Crystal	Case	Method	Remark	Result
a-SiO₂ with an OH site density of 4.1 sites/nm²	reaction Mo(cht)(CO)3 → Mo(cht)(CO)2* + CO (Mo(cht)(CO)3 = tricarbonyl(cycloheptatriene)molybdenum) at a full inhibitor layer of acetic acid (bound by AcOH + OH* → C2H3O2* + H2O; 3.4 per nm²), surface cell area 1.45 nm², p = 10 Pa	transition-state theory on r²SCAN+rVV10	not checked against measurements; a spectator ligand has slipped on or left its metal; a structure isn't fully relaxed; from a constrained structure, not a true saddle; one patch of a glass that a learned potential made; the separated products may be too high; the slab has a lower form; with estimated vibrations	base-10 logarithm of the per-site net rate in s⁻¹ at 150 °C, assuming no competing reactions -20.8; base-10 logarithm of the per-site net rate in s⁻¹ at 250 °C, assuming no competing reactions -17.1; base-10 logarithm of the per-site net rate in s⁻¹ at 350 °C, assuming no competing reactions -14.5
amorphous Si3N4 with 4.3 NH2 and 4.3 NH per nm²	reaction N-H* + RuCp2 → N-Ru(C5H5)* + CpH (RuCp2 = bis(cyclopentadienyl)ruthenium) at a full inhibitor layer of acetic acid (bound by AcOH + NH2* → C2H3O2* + NH3; 4.3 per nm²), 1.16 nm² cell, gas at 10 Pa	transition-state theory on rev-vdW-DF2//r²SCAN+rVV10	not checked against measurements; its edge-sharing tetrahedra may be unusually reactive; one patch of a glass that a learned potential made; the slab has a lower form; with estimated vibrations	base-10 logarithm of the per-site net rate in s⁻¹ at 150 °C, assuming no competing reactions -32.6; base-10 logarithm of the per-site net rate in s⁻¹ at 250 °C, assuming no competing reactions -26.5; base-10 logarithm of the per-site net rate in s⁻¹ at 350 °C, assuming no competing reactions -22.3
monoclinic HfO₂(001) after amination to coverages of 3.8 nm⁻² bridging NH₂ and 3.8 nm⁻² bridging OH	reaction aniline → NHPh* + H* (by N-H scission), surface cell area 1.06 nm², p = 10 Pa	transition-state theory on rev-vdW-DF2//r²SCAN+rVV10	this method missed its lab check on sticking probabilities; the product can fall back, so it assumes a further step that takes 1 s; the slab has a lower form; with estimated vibrations	base-10 logarithm of the per-site net rate in s⁻¹ at 150 °C, assuming no competing reactions -9.7; base-10 logarithm of the per-site net rate in s⁻¹ at 250 °C, assuming no competing reactions -10.5; base-10 logarithm of the per-site net rate in s⁻¹ at 350 °C, assuming no competing reactions -11.0; base-10 logarithm of the per-site net rate in s⁻¹ at 450 °C, assuming no competing reactions -11.4
bare Ru(0001)	reaction RuO4 → RuO3* + O* at a full inhibitor layer of benzotriazole (bound by benzotriazole → C6H5N3*; 1.9 per nm²), 1.57 nm² cell, gas at 10 Pa	transition-state theory on optB88-vdW//r²SCAN+rVV10	not checked against measurements; from a constrained structure, not a true saddle; its electronic state is in doubt; with estimated vibrations	base-10 logarithm of the per-site net rate in s⁻¹ at 150 °C, assuming no competing reactions 4.3; base-10 logarithm of the per-site net rate in s⁻¹ at 250 °C, assuming no competing reactions 4.3; base-10 logarithm of the per-site net rate in s⁻¹ at 350 °C, assuming no competing reactions 4.2
Cu(111) (clean surface)	reaction [C6H5S]* + Ru(EtCp)2 → EtCp* + [C6H5S]Ru(EtCp) (Ru(EtCp)2 = bis(ethylcyclopentadienyl)ruthenium) at a full inhibitor layer of benzenethiol (bound by PhSH → C6H5S* + ½ H2; 5.4 per nm²), surface cell area 1.48 nm², p = 10 Pa	transition-state theory on r²SCAN+rVV10	not checked against measurements; a surface atom is drawn up, over an unknown barrier; an inhibitor lifts off the surface, over an unknown barrier; an unconfirmed saddle; with estimated vibrations	base-10 logarithm of the per-site net rate in s⁻¹ at 150 °C, assuming no competing reactions -47.7; base-10 logarithm of the per-site net rate in s⁻¹ at 250 °C, assuming no competing reactions -38.0; base-10 logarithm of the per-site net rate in s⁻¹ at 350 °C, assuming no competing reactions -31.4
bare TiN(100)	reaction AlHMe2 → AlMe2* + H* (AlHMe2 = hydridodimethylaluminium), 1.16 nm² cell, gas at 10 Pa	transition-state theory on r²SCAN+rVV10	this method missed its lab check on sticking probabilities; a structure isn't fully relaxed; the product can fall back, so it assumes a further step that takes 1 s; with estimated vibrations	base-10 logarithm of the per-site net rate in s⁻¹ at 150 °C, assuming no competing reactions -17.3; base-10 logarithm of the per-site net rate in s⁻¹ at 250 °C, assuming no competing reactions -14.1; base-10 logarithm of the per-site net rate in s⁻¹ at 350 °C, assuming no competing reactions -12.0; base-10 logarithm of the per-site net rate in s⁻¹ at 450 °C, assuming no competing reactions -10.4
amorphous Al2O3 with 7.2 OH per nm²	reaction O-[C3H9Si]* + MoO2Cl2 → O-MoOCl2(O[C3H9Si])* at a full inhibitor layer of hexamethyldisilazane (bound by SiMe3(NHSiMe3) + H* → SiC3H9* + SiC3H11N; 2.7 per nm²), 1.11 nm² cell, gas at 10 Pa	transition-state theory on HSE06-D3(BJ)//r²SCAN+rVV10	not checked against measurements; one patch of a glass that a learned potential made; the product can fall back, so it assumes a further step that takes 1 s; the slab has a lower form; with estimated vibrations	base-10 logarithm of the per-site net rate in s⁻¹ at 250 °C, assuming no competing reactions -9.6; base-10 logarithm of the per-site net rate in s⁻¹ at 400 °C, assuming no competing reactions -9.8; base-10 logarithm of the per-site net rate in s⁻¹ at 550 °C, assuming no competing reactions -10.4
Mo(110) (clean surface)	reaction SiH3(NiPr2) → SiH2(NiPr2)* + H* (SiH3(NiPr2) = (diisopropylamino)silane), surface cell area 1.12 nm², p = 10 Pa	transition-state theory on rev-vdW-DF2//r²SCAN+rVV10	this method missed its lab check on sticking probabilities; an upper limit; no saddle was found	base-10 logarithm of the per-site net rate in s⁻¹ at 150 °C, assuming no competing reactions 4.3; base-10 logarithm of the per-site net rate in s⁻¹ at 250 °C, assuming no competing reactions 4.3; base-10 logarithm of the per-site net rate in s⁻¹ at 350 °C, assuming no competing reactions 4.3; base-10 logarithm of the per-site net rate in s⁻¹ at 450 °C, assuming no competing reactions 4.2
W(110) (clean surface)	reaction C5HF6O2* + H2 → Hhfac + H* at a full inhibitor layer of hexafluoroacetylacetone (enol) (bound by Hhfac → C5HO2F6* + ½ H2; 2.0 per nm²), surface cell area 1.48 nm², p = 10 Pa	transition-state theory on rev-vdW-DF2//r²SCAN+rVV10	r2SCAN+rVV10 missed its lab check on layers' densities and losses; the adsorbed molecule has a nearly broken bond	base-10 logarithm of the per-site net rate in s⁻¹ at 150 °C, assuming no competing reactions -33.9; base-10 logarithm of the per-site net rate in s⁻¹ at 250 °C, assuming no competing reactions -23.5; base-10 logarithm of the per-site net rate in s⁻¹ at 350 °C, assuming no competing reactions -16.9; base-10 logarithm of the per-site net rate in s⁻¹ at 450 °C, assuming no competing reactions -13.2
Si(100)-(2×1), with one H on each dimer atom	reaction SiMe3(NMe2) → SiMe3* + NMe2* (opening one of the surface's Si-Si bonds; SiMe3(NMe2) = (dimethylamino)trimethylsilane), 1.18 nm² cell, gas at 10 Pa	transition-state theory on r²SCAN+rVV10	this method missed its lab check on sticking probabilities; the product can fall back, so it assumes a further step that takes 1 s; with estimated vibrations	base-10 logarithm of the per-site net rate in s⁻¹ at 150 °C, assuming no competing reactions -23.3; base-10 logarithm of the per-site net rate in s⁻¹ at 250 °C, assuming no competing reactions -19.2; base-10 logarithm of the per-site net rate in s⁻¹ at 350 °C, assuming no competing reactions -16.8; base-10 logarithm of the per-site net rate in s⁻¹ at 450 °C, assuming no competing reactions -16.3